{"compound": "FePd2PtNi4", "space_group": "Pmmm", "method": "MACE-MPA-0 (machine-learned potential)", "V/N [Å³/atom]": 12.9}
{"compound": "BiCrCl6", "space_group": "C2", "system": "on the lattice of BiCrBr6", "method": "hybrid DFT (HSE06)", "remark": "doubtful", "mh* (harmonic average over directions) [m_e]": 7.470}
{"compound": "dizirconium silicide", "space_group": "I4/mcm", "system": "+1.2% uniaxial deformation along [110]", "method": "hybrid DFT (HSE06)", "near-Fermi-level density of states (DOS, window half-width ≈ 0.2 eV) [states/eV per atom]": 0.262}
{"compound": "GeSn3S7Se", "space_group": "R3m", "method": "hybrid DFT (HSE06)", "computed E_gap [eV]": 1.45}
{"compound": "Ag3Cd2SbO6", "space_group": "C2/m", "system": "at the lattice parameters of Ag3Cd2BiO6", "method": "DFT (r2SCAN)", "computed lowest direct bandgap [eV]": 0.546}
{"compound": "NaAuI6", "space_group": "P-1", "method": "DFT (r2SCAN)", "E_f [eV per atom]": -0.59}
{"compound": "Sn2Pb2SSeTe2", "space_group": "R3m", "method": "hybrid DFT (HSE06)", "computed E_gap [eV]": 0.34}
{"compound": "antiperovskite FeCo3N", "system": "+2.4% uniaxial deformation along [110]", "method": "LDA (VWN)", "near-Fermi-level density of states (DOS, window half-width ≈ 0.2 eV) [states/eV per atom]": 0.865, "spin polarization P close to the Fermi level [%]": -65.95, "maximum atom-resolved spin moment [μ_B]": 3.019}
{"compound": "La2CuN3", "space_group": "Immm", "method": "DFT (LDA)", "computed E_gap [eV]": 0.00}
{"compound": "Cd6PbS3Te4", "space_group": "R3m", "method": "DFT (r2SCAN)", "E_f [eV per atom]": -0.57}
{"compound": "PtNb2S4Se2", "space_group": "C2/m", "system": "(010)-plane biaxial strain: -1.2%", "method": "rVV10", "V/N [Å³/atom]": 20.5}
{"compound": "ScNi2Ga7", "space_group": "I4/mmm", "method": "SevenNet-0 (machine-learned potential)", "lowest optical phonon frequency at Γ (imaginary shown as negative) [1/cm]": 46.74}
{"compound": "Ca3LaSe4", "space_group": "Cmmm", "method": "DFT (PBEsol)", "V/N [Å³/atom]": 25.8}
{"compound": "Ta2Fe3Ni4", "space_group": "C2/m", "method": "vdW-DF-cx", "net magnetization [Bohr magnetons per atom]": 0.68}
{"compound": "Cd4HgSTe4", "space_group": "Cm", "method": "DFT (PBEsol)", "remark": "doubtful: the gap is so narrow that the bands may be inverted", "conduction-band effective mass [m_e]": 0.03}
{"compound": "CrMnAl", "space_group": "I4mm", "method": "hybrid DFT (HSE06)", "near-Fermi-level density of states (DOS, window half-width ≈ 0.2 eV) [states/eV per atom]": 0.362, "average Fermi velocity [10⁵ m/s]": 4.481}
{"compound": "Hf3Ru", "space_group": "Pm-3n", "system": "on the lattice of Nb3Ru", "method": "DFT (r2SCAN)", "reflectivity R(λ = 589 nm) [%]": 57.97, "index of refraction n for 589 nm light": 3.908, "Im(ñ) at 589 nm": 3.619, "index of refraction n for 193 nm light": 1.939, "Im(ñ) at 193 nm": 1.818}
{"compound": "Hf3Fe", "space_group": "Cmcm", "method": "LAK", "near-Fermi-level density of states (DOS, window half-width ≈ 0.2 eV) [states/eV per atom]": 1.035}
{"compound": "NaHg2GaSe3S", "space_group": "Cm", "system": "on the lattice of AgHg2GaSe3S", "method": "evGW0@r²SCAN", "computed lowest direct bandgap [eV]": 1.417}
{"compound": "CuYS2", "space_group": "P-4m2", "method": "DFT (r2SCAN)", "energy at which optical absorption first reaches 10 per micrometre [eV]": 2.505, "reflectivity R(λ = 589 nm) [%]": 27.05, "index of refraction n for 589 nm light": 3.164, "Im(ñ) at 589 nm": 0.091, "index of refraction n for 193 nm light": 2.166, "Im(ñ) at 193 nm": 1.482}
{"compound": "dicyanogen", "space_group": "Pbca", "system": "(001)-plane biaxial strain: -1%", "method": "evGW@r²SCAN", "computed E_gap [eV]": 9.89}
{"compound": "Rb2TaNbO6", "space_group": "Imm2", "system": "at the lattice parameters of K2TaNbO6", "method": "hybrid DFT (HSE06)", "conduction-band effective mass [m_e]": 0.47}
{"compound": "C18H14O2Se2", "space_group": "P-1", "system": "(010)-plane biaxial strain: +1.5%", "method": "rVV10", "remark": "doubtful", "conduction-band effective mass [m_e]": 1.26}
{"compound": "Nb3CoNi2Si3", "space_group": "P3m1", "system": "(0001)-plane biaxial strain: +1%", "method": "LAK", "remark": "doubtful: the average over energy may be far from the value at the Fermi level itself, and can even change the other way", "near-Fermi-level density of states (DOS, window half-width ≈ 0.2 eV) [states/eV per atom]": 0.455}
{"compound": "BaBi2ZrO6", "space_group": "R3", "method": "DFT (r2SCAN)", "computed E_gap [eV]": 3.37}
{"compound": "Cd3Al2Se6", "space_group": "R3", "system": "at the lattice parameters of Zn3Al2Se6", "method": "hybrid DFT (HSE06)", "mean nearest-neighbor separation [angstrom]": 2.414, "average distance from the Cd site to its 4 nearest neighbors [angstrom]": 2.567}
{"compound": "LaAlHfO5", "space_group": "C2/c", "method": "TASK", "conduction-band effective mass [m_e]": 2.68}
{"compound": "LiLuNiGe", "space_group": "F-43m", "system": "at the lattice parameters of LiLuNiSi", "method": "DFT (r2SCAN)", "mean nearest-neighbor separation [angstrom]": 2.637, "average distance from the Ge site to its 8 nearest neighbors [angstrom]": 2.637}
{"compound": "CoPtNi2", "space_group": "P4/mmm", "method": "PET-OMat-S (machine-learned potential)", "V/N [Å³/atom]": 12.1}
{"compound": "Sn3SeTe2", "space_group": "P-3m1", "system": "on the lattice of Ge3SeTe2", "method": "DFT (r2SCAN)", "mean nearest-neighbor separation [angstrom]": 2.964, "avg. 1NN shell distance (Sn site) [angstrom]": 2.979}
{"compound": "Sn3CGe2", "space_group": "P-4m2", "system": "-0.75% uniaxial deformation along [001]", "method": "DFT (PBEsol)", "V/N [Å³/atom]": 23.7}
{"compound": "Zr3TiO", "space_group": "Pm-3m", "method": "hybrid DFT (HSE06)", "remark": "doubtful: it includes the strain energy of another functional's geometry", "E_f [eV per atom]": -1.13}